DFT results

- K1 Li1 Nb2 S6 (R3), (10-10) biaxial strain, ε = +2%: GLLB-SC computed smallest direct gap 2.315 eV
- Cu4 Pb1 S4 Se2 Si1 (Cm): PET-MAD-S 1.6 (machine-learned potential) formation energy -0.40 eV per atom
- ScIn2YN4 (Pmm2): MACE-MPA-0 (machine-learned potential) volume 16.4 Å³ per atom
- Fe1 Ge1 Pb1 (Ima2), in the unit cell of FeSnPb: DFT-r2SCAN density of states within about 0.2 eV of the Fermi level 0.687 states/eV per atom, spin polarisation near the Fermi level -40.42 %, largest spin moment on one atom 2.851 μB
- Cr1 N4 Nb1 V2 (Cmmm): DFT-r2SCAN magnetic moment 0.73 μB per atom
- CsRb2IrO4 (I-4m2): PBE0 computed band gap 2.32 eV
- Ag12 Cu1 In3 (P4/mmm), ε_[110] = -2.4%, uniaxial: DFT-r2SCAN (remark: doubtful) energy relative to the unstrained cell 3.835 meV/atom
- C7H9NO2S (P1), at 3 GPa: rev-vdW-DF2 (remark: doubtful) hole mass (harmonic mean over directions) 2.413 m_e